{"formula": "tetragonal RbAg5Se3", "sg": "P4/nbm, #125", "case": "r2SCAN structure", "xc": "r2SCAN + SOC", "remark": "its Fermi surface is small, so slight doping could change this greatly", "average Fermi velocity [×10⁵ m/s]": 2.98}
{"formula": "5-ML WS2 with AbA/CaC/AcA/CaC/AbA interlayer registry", "case": "sites lettered from the bottom, anions in capitals", "xc": "LDA", "remark": "not checked against measurements", "vacuum-aligned VBM (upper-side vacuum) [eV]": -5.360, "conduction band edge with respect to the vacuum level above the slab [eV]": -4.420}